DFT results

HSE06 gives ordered Mg0.5Hg0.5Se (space group C2/c) a computed band gap of 2.2 eV.
HSE06 predicts that the SrCuMnTe3(0 1 0) surface (space group P2_1/m) (film thickness 8.3 Å) has a computed band gap of 0.0 eV.